Calculated properties

Crystal, Case, Method, Remark, "Common logarithm of the fraction of sites occupied by the intact molecule at equilibrium at 250 °C, disregarding reactions"
amorphous HfO2 with 6.7 OH/nm², "tetrakis(dimethylamido)zirconium adsorbed, supercell area 1.19 nm², p_gas = 10 Pa", transition-state theory on rev-vdW-DF2//r²SCAN+rVV10, not checked against measurements; one patch of a glass that a learned potential made, -8.3